Simulation summary

UN2 (Fm-3m), (111) surface, 15.1 Å film; PET-OMat-S (machine-learned potential); surface energy: 0.99 J/m²
Hf4O (Fdd2, no. 43), (110) facet, 14.9 Å thick; MACE-MPA-0 (machine-learned potential); surface energy: 2.01 J/m²
Sc3RuPt2 (P4/mmm, no. 123), (110) facet, 9.3 Å thick; PET-OMAD-S (machine-learned potential); surface energy: 1.60 J/m²
LaAlSi2 (P-3m1, no. 164), (11-20) facet, 4.2 Å thick; rev-vdW-DF2 (remark: doubtful: it includes the strain energy of another functional's geometry); surface energy: 1.13 J/m²
Ca3N2 (P-3m1), (10-11) surface, 8.9 Å film; DFT-LDA; surface energy: 0.83 J/m²
MgZrPtAg (F-43m, no. 216), (110) facet, 4.6 Å thick; DFT (PBEsol); surface energy: 1.39 J/m²
Ba4GaO (Pmn21, no. 31), (100) facet, 10.6 Å thick; HSE06 hybrid DFT (remark: doubtful: it includes the strain energy of another functional's geometry); surface energy: 0.26 J/m²
BaHfAs2 (P63/mmc, no. 194), (11-20) facet, 8.0 Å thick; r2SCAN meta-GGA; surface energy: 0.76 J/m²
SrPdNiAl5 (Imm2, no. 44), (100) facet, 10.1 Å thick; HSE06 hybrid DFT (remark: doubtful: it includes the strain energy of another functional's geometry); surface energy: 1.36 J/m²
CoPt3Ni2 (C2/m), (100) surface, 12.9 Å film; MACE-MPA-0 (machine-learned potential); surface energy: 1.60 J/m²
CuZn2Al (Pmmn, no. 59), (100) facet, 8.6 Å thick; DFT-LDA (remark: doubtful: it includes the strain energy of another functional's geometry); surface energy: 1.40 J/m²
SrCa2Al (P4mm), (110) surface, 10.9 Å film; r2SCAN meta-GGA; surface energy: 0.54 J/m²
Mo3IrPt2 (P2/m), (100) surface, 4.9 Å film; r2SCAN+D3(BJ); surface energy: 2.89 J/m²
Hf4MoPd3 (P4/mmm, no. 123), (110) facet, 11.5 Å thick; HSE12s (remark: doubtful: it includes the strain energy of another functional's geometry); surface energy: 1.82 J/m²
MoAl (Fd-3m, no. 227), (001) facet, 4.6 Å thick; HSE06 hybrid DFT (remark: doubtful: it includes the strain energy of another functional's geometry); surface energy: 2.65 J/m²
Zr2Ru3PdSi3 (Amm2, no. 38), (010) facet, 10.9 Å thick; PET-OMAD-S (machine-learned potential); surface energy: 2.49 J/m²